Calculated properties

formula & case & functional & remark & result \\
\hline
dissociation of adsorbed SiHCl$_{3}$ into adsorbed SiCl$_{3}$ and H on Mo-covered, Si-terminated tetragonal MoSi$_{2}$(112) (19.4 Mo nm⁻²) & surface cell area 1.24 nm² & harmonic transition-state theory on r2SCAN+rVV10//rev-vdW-DF2 & the same calculation in rev-vdW-DF2 missed its lab check on clean surfaces' barriers; an adsorbed state may be short-lived; it may split as it lands; the path may rise further; only an estimate, as no saddle converged; may be too fast, as any rise to the separated fragments isn't counted; further bonds break past the saddle & log10 of the forward rate constant in s⁻¹ at 200 °C 9.7; log10 of the forward rate constant in s⁻¹ at 300 °C 10.1; log10 of the forward rate constant in s⁻¹ at 400 °C 10.5 \\
reaction Ni(iPr-amd)2* → Ni(CH3CH(CH2)NC(CH3)NCH(CH3)CH3)(iPr-amd)* + H* on Al/Ni-terminated NiAl(110) precovered with 8.5 H per nm² & 1.64 nm² cell, iPr-amd: N,N'-diisopropylacetamidinate & harmonic transition-state theory on RPBE//rev-vdW-DF2 & the barrier may be too low, as DFT didn't follow the whole path; may be too fast, as any rise to the separated fragments isn't counted; the reactant is unbound in this method, so this means little & log10 of the forward rate constant in s⁻¹ at 200 °C 0.0; log10 of the forward rate constant in s⁻¹ at 300 °C 2.2; log10 of the forward rate constant in s⁻¹ at 400 °C 3.7 \\
reaction SiCH3* + H* → CH4* + Si* on Si/Ti-terminated C54-TiSi2(131) (axes a < b < c) & - & harmonic transition-state theory on optB88-vdW//rev-vdW-DF2 & the same calculation in rev-vdW-DF2 missed its lab check on barriers & log10(k$_{f}$/s⁻¹) at 200 °C, per site at unit coverages -10.0; log10(k$_{f}$/s⁻¹) at 300 °C, per site at unit coverages -5.9; log10(k$_{f}$/s⁻¹) at 400 °C, per site at unit coverages -3.0; log10 of the backward rate constant in site⁻¹ s⁻¹ at 300 °C and unit coverages -8.1 \\
the reaction Mo(cyclo[CCHCHCHCHCH])(C6H6)* → Mo(C6H6)* + cyclo[CCHCHCHCHCH]* on Mo(110) & - & harmonic transition-state theory on optB88-vdW//rev-vdW-DF2 & the same calculation in rev-vdW-DF2 missed its lab check on barriers; an adsorbate's ring lies on the surface, and has nearly left its metal; the saddle has no imaginary mode on a rigid slab & log10 of the forward rate constant in s⁻¹ at 200 °C 3.9 \\
reaction CoCp(CO)2* → CoCp(CO)* + CO* on Si-terminated CoSi2(111) precovered with 8.1 Cl per nm² & surface cell area 1.49 nm² & harmonic transition-state theory on optB88-vdW//rev-vdW-DF2 & the same calculation in rev-vdW-DF2 missed its lab check on clean surfaces' barriers; the surface itself rearranges; may be too fast, as any rise to the separated fragments isn't counted & log10 of the forward rate constant in s⁻¹ at 200 °C -1.9; log10 of the forward rate constant in s⁻¹ at 300 °C 0.8; log10 of the forward rate constant in s⁻¹ at 400 °C 2.6; log10 of the reactive sticking coefficient at 300 °C, neglecting site blocking by the layer -10.8 \\
loss of one H atom from adsorbed CH$_{3}$CH(CH$_{3}$)OH to the Ir(111) surface, leaving CH$_{3}$CH(CH$_{3}$)O* and H*, at a CO precoverage of 7.8 per nm² & surface cell area 1.03 nm² & harmonic transition-state theory on r2SCAN+rVV10//rev-vdW-DF2 & the same calculation in rev-vdW-DF2 missed its lab check on clean surfaces' barriers; the layer rearranges into a higher form than its reference, and a lower one may exist; may be too fast, as any rise to the separated fragments isn't counted & log10 of the forward rate constant in s⁻¹ at 200 °C 5.5; log10 of the forward rate constant in s⁻¹ at 300 °C 6.7; log10 of the forward rate constant in s⁻¹ at 400 °C 7.6 \\
Rh(acac)(CO)$_{2}$(a) → Rh(CO)$_{2}$(a) + acac(a) on O-covered Rh(211), 7.9 O per nm² & 1.78 nm² cell, acac: acetylacetonate & harmonic transition-state theory on optB88-vdW//rev-vdW-DF2 & the same calculation in rev-vdW-DF2 missed its lab check on clean surfaces' barriers; the surface itself rearranges; DFT didn't follow the whole path; may be too fast, as any rise to the separated fragments isn't counted & log10 of the forward rate constant in s⁻¹ at 200 °C 5.3; log10 of the forward rate constant in s⁻¹ at 300 °C 6.5; log10 of the forward rate constant in s⁻¹ at 400 °C 7.4; log10 of the reactive sticking coefficient at 300 °C, neglecting site blocking by the layer 0.0 \\
Ni(CH$_{2}$CHCH$_{2}$)_ads → Ni_ads + CH$_{2}$CHCH$_{2}$_ads step on the Al-terminated Ni$_{2}$Al$_{3}$(10$\bar{1}$1) surface & - & harmonic transition-state theory on rev-vdW-DF2 & this method missed its lab check on barriers & log10 of the forward rate constant in s⁻¹ at 200 °C 3.9; log10 of the forward rate constant in s⁻¹ at 300 °C 5.4; log10 of the forward rate constant in s⁻¹ at 400 °C 6.5; log10 of the backward rate constant in site⁻¹ s⁻¹ at 300 °C and unit coverages 6.5 \\
reaction RuCp2* + O* → Ru(Cp)* + cyclo[CH(O)CHCHCHCH]* on Ru(10-15) precovered with 8.9 O per nm² & surface cell area 1.69 nm² & harmonic transition-state theory on rev-vdW-DF2 & this method missed its lab check on clean surfaces' barriers; the layer rearranges into a higher form than its reference, and a lower one may exist; an adsorbate's ring lies on the surface, and has nearly left its metal; the layer rearranges into a lower form than its reference; the layer has a lower arrangement that the search missed; the barrier may be far too high, as the path may not begin at the reactant's lowest pose; the search may have missed a lower arrangement of the layer; the barrier may be too low, as DFT didn't follow the whole path; a lower path may have been missed; only an estimate, as no saddle converged; may be too fast, as any rise to the separated fragments isn't counted & log10(k$_{f}$/s⁻¹) at 200 °C, per site at unit coverages -12.1; log10(k$_{f}$/s⁻¹) at 300 °C, per site at unit coverages -7.6; log10(k$_{f}$/s⁻¹) at 400 °C, per site at unit coverages -4.5 \\
cleavage of one O atom from adsorbed CO$_{2}$ to form CO* and O* on the Sc/Si termination of ScSi(010) (axes chosen so that c < a < b) & - & harmonic transition-state theory on r2SCAN+rVV10//rev-vdW-DF2 & the same calculation in rev-vdW-DF2 missed its lab check on barriers; the saddle has no imaginary mode on a rigid slab & log10 of the forward rate constant in s⁻¹ at 200 °C 3.7; log10 of the forward rate constant in s⁻¹ at 300 °C 5.4; log10 of the forward rate constant in s⁻¹ at 400 °C 6.5; log10 of the backward rate constant in site⁻¹ s⁻¹ at 300 °C and unit coverages 3.6; log10 γ at 300 °C, γ = reaction probability per gas-surface collision 0.0 \\
Al(C$_{2}$H$_{5}$)$_{2}$Cl(ads) → Al(C$_{2}$H$_{5}$)$_{2}$(ads) + Cl(ads) on Al-terminated D023-ZrAl$_{3}$(110) & - & harmonic transition-state theory on rev-vdW-DF2 & this method missed its lab check on barriers; a reactant or product has no intact minimum & log10 of the forward rate constant in s⁻¹ at 200 °C 11.1; log10 of the forward rate constant in s⁻¹ at 300 °C 11.4; log10 of the forward rate constant in s⁻¹ at 400 °C 11.6; log10 γ at 300 °C, γ = reaction probability per gas-surface collision 0.0 \\
adsorbed AlH$_{2}$Cl → adsorbed AlHCl + adsorbed H on η2-CuAl(001) with Al/Cu termination, lattice axes labelled so that b < c < a & - & harmonic transition-state theory on rev-vdW-DF2 & this method missed its lab check on barriers & log10 of the forward rate constant in s⁻¹ at 200 °C 6.1; log10 of the forward rate constant in s⁻¹ at 300 °C 7.3; log10 of the forward rate constant in s⁻¹ at 400 °C 8.2; log10 of the backward rate constant in site⁻¹ s⁻¹ at 300 °C and unit coverages 8.2; log10 γ at 300 °C, γ = reaction probability per gas-surface collision 0.0 \\
reaction SiH3CH3* → SiH2CH3* + H* on Si-terminated IrSi(011) (axes b < a < c) precovered with 8.9 CH3 per nm² & surface cell area 1.57 nm² & harmonic transition-state theory on r2SCAN+rVV10//rev-vdW-DF2 & the same calculation in rev-vdW-DF2 missed its lab check on clean surfaces' barriers; the layer rearranges into a lower form than its reference; the layer has a lower arrangement that the search missed; counts from the reactant's rearranged layer; the top may be too high, as its layer is in a higher form than the reactant's & log10 of the forward rate constant in s⁻¹ at 200 °C -9.8; log10 of the forward rate constant in s⁻¹ at 300 °C -6.2; log10 of the forward rate constant in s⁻¹ at 400 °C -3.6 \\
the reaction Al(N(CH3)2)3* → Al(N(CH3)2)2* + N(CH3)2* on Al-terminated θ-CuAl2(001) precovered with 2.2 hfac per nm² & 1.83 nm² cell, hfac: hexafluoroacetylacetonate & harmonic transition-state theory on optB88-vdW//rev-vdW-DF2 & the same calculation in rev-vdW-DF2 missed its lab check on clean surfaces' barriers; the surface itself rearranges; the layer rearranges into a higher form than its reference, and a lower one may exist; the layer has a lower arrangement that the search missed; the search may have missed a lower arrangement of the layer; may be too fast, as any rise to the separated fragments isn't counted & log10 of the forward rate constant in s⁻¹ at 200 °C -5.6; log10 of the forward rate constant in s⁻¹ at 300 °C -2.4; log10 of the forward rate constant in s⁻¹ at 400 °C -0.2 \\
Co(CO)$_{2}$(NO)* → Co(CO)$_{2}$* + NO* on Co(0001) & - & harmonic transition-state theory on RPBE//rev-vdW-DF2 & a ligand is bound by another atom than usual & log10 of the forward rate constant in s⁻¹ at 200 °C 12.4; log10 of the forward rate constant in s⁻¹ at 300 °C 12.4; log10 of the forward rate constant in s⁻¹ at 400 °C 12.5 \\
the reaction SiFI2* → SiI2* + F* on Si-terminated Mo5Si3(110) & - & harmonic transition-state theory on RPBE//rev-vdW-DF2 & - & log10 of the forward rate constant in s⁻¹ at 200 °C 9.7; log10 of the forward rate constant in s⁻¹ at 300 °C 10.2; log10 of the forward rate constant in s⁻¹ at 400 °C 10.5; log10 of the backward rate constant in site⁻¹ s⁻¹ at 300 °C and unit coverages 6.0 \\
the reaction SiHCH3* → SiCH3* + H* on Ni/Si-terminated NiSi(010) (axes b < a < c) & - & harmonic transition-state theory on rev-vdW-DF2 & this method missed its lab check on barriers; no saddle was found on the path & log10 of the forward rate constant in s⁻¹ at 200 °C 12.0; log10 of the forward rate constant in s⁻¹ at 300 °C 12.3; log10 of the forward rate constant in s⁻¹ at 400 °C 12.5; log10 of the backward rate constant in site⁻¹ s⁻¹ at 300 °C and unit coverages 10.2 \\
the reaction NiCl2* → NiCl* + Cl* on Ni(111) & - & harmonic transition-state theory on r2SCAN+rVV10//rev-vdW-DF2 & the same calculation in rev-vdW-DF2 missed its lab check on barriers & log10 of the forward rate constant in s⁻¹ at 200 °C 9.8; log10 of the forward rate constant in s⁻¹ at 300 °C 10.3; log10 of the forward rate constant in s⁻¹ at 400 °C 10.6; log10 of the backward rate constant in site⁻¹ s⁻¹ at 300 °C and unit coverages 11.1; log10 γ at 300 °C, γ = reaction probability per gas-surface collision 0.0 \\
the reaction SiICH3* → CH3* + SiI* on Si-terminated ZrSi2(021) (axes c < a < b) & - & harmonic transition-state theory on RPBE//rev-vdW-DF2 & - & log10 of the forward rate constant in s⁻¹ at 200 °C -1.9; log10 of the forward rate constant in s⁻¹ at 300 °C 0.6; log10 of the forward rate constant in s⁻¹ at 400 °C 2.3; log10 of the backward rate constant in site⁻¹ s⁻¹ at 300 °C and unit coverages -4.1 \\
reaction Ni(CH2CHCH2)(Cp)* → Ni(CH2CHCH2)* + (Cp)* on Ni-terminated δ-Ni2Si(100) (axes b < a < c) precovered with 13.4 Si per nm² & surface cell area 1.05 nm² & harmonic transition-state theory on r2SCAN+rVV10//rev-vdW-DF2 & the same calculation in rev-vdW-DF2 missed its lab check on clean surfaces' barriers; the surface itself rearranges; DFT didn't follow the whole path; may be too fast, as any rise to the separated fragments isn't counted & log10 of the forward rate constant in s⁻¹ at 200 °C 7.5; log10 of the forward rate constant in s⁻¹ at 300 °C 8.4; log10 of the forward rate constant in s⁻¹ at 400 °C 9.1 \\